Simulation summary

compound  space group  case  method  remark  result
PbRuO2S  P4/mmm, #123  -  GGA-PBEsol  doubtful  net moment 0.00 μB/atom
NaRb3H4  C2  -  revPBE+D3  doubtful: it includes the strain energy of another functional's geometry  energy of formation -0.11 eV/atom
L12 TiCo3  Pm-3m, #221  (110)-plane biaxial strain: -3%, cell clamped out of plane  GGA-PBEsol  -  density of states within about 0.2 eV of the Fermi level 1.244 states/eV per atom; mean Fermi velocity 2.525 10⁵ m/s; spin polarisation near the Fermi level -8.08 %; largest spin moment on one atom 0.094 μB; mean in-plane stress, positive in tension -14.93 GPa
CuZnSn2O6  R3, #146  pressurized to 8 GPa  HSE06  -  calculated band gap 0.00 eV
Li2MnNb3O8  R3m, #160  -  GGA-PBEsol  -  largest spin moment on one atom 3.926 μB
Ta3Mo3Ga2C4  P3m1, #156  at the lattice parameters of Ta3Mo3Al2C4  GGA-PBE  -  calculated band gap 0.00 eV
TiW2  Fmmm, #69  -  GGA-PBEsol  -  lattice constant a 3.139 Å; lattice constant b 4.491 Å; lattice constant c 13.34 Å; density 14.67 g/cm³; mean distance to the nearest neighbour 2.711 Å
GeSiO4  P21/c  -1.2% biaxial strain in the (010) plane  GGA-PBE  -  hole mass (harmonic mean over directions) 1.370 m_e; energy relative to the unstrained cell 3.743 meV/atom; mean in-plane stress, positive in tension -5.554 GPa